{"compound": "NiRhIn2", "space_group": "P4/mmm", "method": "r2SCAN", "400–700 nm absorption cross section per volume of a sphere in water in the small-particle limit [μm²/μm³]": 22, "700–1350 nm absorption cross section per volume of a sphere in water in the small-particle limit [μm²/μm³]": 8.7}